Task: estimate the PBEsol result for Mg2ZnGa [Fm-3m].
Answer: magnetic moment per atom 0.00 μ_B/atom

Task: estimate the r2SCAN+rVV10 result for La2MgSi2 [P4/mbm].
Answer: magnetic moment per atom 0.00 μ_B/atom